Within r²SCAN, In6TeO12 (space group R-3) (evaluated at temperature T = 300 K) is found to have a cubic anharmonicity of the forces at classical thermal amplitudes as a percentage of the harmonic term of 14, a 4ph percentage of the scattering rate of heat-carrying modes of 14 and an off-diagonal contribution to lattice thermal conductivity in percent of 10.
Within r²SCAN, Cu2B2SeS3 (space group C2) (evaluated at temperature T = 600 K) is found to have a wavenumber below which modes carry 50% of the heat in a polycrystal with 100 nm grains of 60 cm^-1 and a wavenumber below which modes carry 90% of the heat in a polycrystal with 100 nm grains of 213 cm^-1.